First-principles data

## gahnite (Al₂ZnO₄), -1.5% equibiaxial strain in (001)
PBEsol results
lowest zone-centre optic mode frequency (negative when imaginary): 189.7 cm⁻¹
orientation-averaged phonon thermal conductivity at room temperature: 30.89 W m⁻¹ K⁻¹
lattice contribution to the thermal conductivity normal to the c axis at room temperature: 30.86 W m⁻¹ K⁻¹
c-axis lattice thermal conductivity at room temperature: 30.94 W m⁻¹ K⁻¹
average κL at room temperature (isotopically pure): 31.80 W m⁻¹ K⁻¹
experiment: unstrained Al2ZnO4 (Fd-3m): thermal conductivity 27.3 W/(m K) (ceramic, 97.0% dense, xenon flash)

## HgN2 [C2/m]
r2SCAN results
remark: doubtful: two programs disagree under PBEsol
volume per atom: 26.2 Å3/atom

## tetragonal Ru₃Zr₂Hf [P4/mmm]
r2SCAN results
electronic DOS in a window of about ±0.2 eV centered on the Fermi energy: 0.238 states/eV per atom
Drude ħω_p (rms average over x, y and z): 4.468 eV
free-carrier plasma energy in the ab plane: 4.564 eV
intraband plasma frequency ωp (E ∥ c): 4.269 eV
mean ρ0 × λ over crystal directions: 19.66 10⁻¹⁶ Ω m²
resistivity–mean free path product in the basal plane: 19.00 10⁻¹⁶ Ω m²

## orthorhombic Co₂YLa [Amm2]
HSE06 results
magnetization M: 0.32 μB/atom

## monoclinic MoBr₃ [C2/m]
LC-ωPBE results
magnetization M: 0.00 μB/atom

## RbLiZnF6 [P312], +0.75% uniaxial strain along [0001]
PBEsol results
volume per atom: 15.5 Å3/atom

## tetragonal NbZrN₂ [P4/mmm]
r2SCAN results
ρ: 7.737 g/cm3
average nearest-neighbor distance ⟨dNN⟩: 2.248 Å
mean Zr–neighbor distance (6 nearest neighbors): 2.250 Å
mean Nb–neighbor distance (6 nearest neighbors): 2.250 Å

## tetragonal Ti₂Ge [P4/nmm]
MACE-MPA-0 (machine-learned potential) results
E_form: -0.61 eV per atom

## monoclinic ordered K₀.₅Na₀.₅MgGe₂O₅F [C2/m]
PBEsol results
low-frequency dielectric constant: 7.2

## hexagonal AlPdTi [P6₃/mmc], -1% equibiaxial strain in (0001)
r2SCAN+SOC results
electronic DOS in a window of about ±0.2 eV centered on the Fermi energy: 0.721 states/eV per atom
strain energy: 2.352 meV/atom
average in-plane stress (σxx + σyy)/2 (tensile > 0): -2.575 GPa

## SrAg2Al [R-3m]
r2SCAN+SOC results
volume per atom: 24.7 Å3/atom

## tetragonal ordered Ba₀.₅Sr₀.₅La₂MgO₅ [I422]
SevenNet-l3i5+D3(BJ) (machine-learned potential) results
remark: without LO-TO splitting
highest optical phonon frequency at Γ: 635 cm⁻¹

## hexagonal Hf₄AsC₂S [P-6m2]
HSE06 results
electronic DOS in a window of about ±0.2 eV centered on the Fermi energy: 0.277 states/eV per atom

## wurtzite ZnS [P6₃mc], +2.25% axial strain in the [1-100] direction
PET-OMat-S (machine-learned potential) results
orientation-averaged phonon thermal conductivity at room temperature: 28.09 W m⁻¹ K⁻¹
lattice contribution to the thermal conductivity normal to the c axis at room temperature: 28.31 W m⁻¹ K⁻¹
c-axis lattice thermal conductivity at room temperature: 27.64 W m⁻¹ K⁻¹
average κL at room temperature (isotopically pure): 30.13 W m⁻¹ K⁻¹
experiment: unstrained ZnS (cubic, F-43m): thermal conductivity 0.27 W/(cm K) (300 K); unstrained ZnS (phase not stated): thermal conductivity 0.26 W/(cm K) (300 K); unstrained ZnS (wurtzite, P63mc): thermal conductivity 27 W/(m K) (in the basal plane)

## hexagonal AlZr₂ [P6₃/mmc], lattice fixed to that of Ti₂Al
HSE06 results
lowest zone-centre optic mode frequency (negative when imaginary): 124.5 cm⁻¹

## BaLiCu2 [R3m]
HSE06 results
electronic DOS in a window of about ±0.2 eV centered on the Fermi energy: 0.501 states/eV per atom
average Fermi velocity: 4.124 10⁵ m/s
Hill shear modulus: 11.09 GPa
Young's modulus (Voigt–Reuss–Hill average): 29.33 GPa
elastic modulus C11: 59.33 GPa
elastic modulus C12: 23.81 GPa